Computed values

According to rev-vdW-DF2, W(NtBu)2(NMe2)2 adsorbed on bare W(110) (non-dissociative adsorption, θ = 0.67 nm⁻²) (remark: partly dissociated, with a bond stretched by over 18%; at best metastable, as a reacted form is lower in r2SCAN+rVV10) has a shortest W(ads)–W(surf) bond of 2.67 Å.